Q: What does HSE06 give for tetragonal SnPb2S3 [#139]?
A: The computed bandgap is 0.3 eV.

Task: estimate the optB88-vdW result for tetragonal rubidium tetrafluoroaurate [#123].
Answer: computed bandgap 0.0 eV

Task: estimate the optPBE-vdW result for tetragonal Cu2IrCoHf2Sc2 [#115].
Answer: density of electronic states g(E) within roughly 0.2 eV on either side of the Fermi level 0.742 states/eV per atom

Task: estimate the HSE06+BSE result for CH6BF4N3 [R3m] (at 1 GPa).
Answer: binding energy E_b of the lowest-energy direct exciton 1.975 eV, energy of the first bright exciton 5.490 eV and refractive index at 589 nm including excitonic effects 1.566